RPA@r2SCAN run on HfTa₃Nb₂Au₂ (#107) finished: alloy formation enthalpy from the P4/mmm parent compounds Ta₂NbAu and Hf₂NbAu = -1.838 meV/atom